Calculated properties

Formula  Method  Remark  Reaction energy (electronic) [eV]  Reaction Gibbs energy at 200 °C with all gaseous species at partial pressures of 1 bar [eV]  Reaction Gibbs energy at 300 °C with all gaseous species at partial pressures of 1 bar [eV]  Reaction Gibbs energy at 400 °C with all gaseous species at partial pressures of 1 bar [eV]
reaction Rh(C2H4)2Cp(g) + 18 HCOOH(g) → Rh(s) + 27 CO(g) + 31/2 H2(g) + 9 H2O(g)  RPBE//rev-vdW-DF2  this method missed its lab check, putting depositions too far uphill  23.59  -2.86  -7.42  -11.98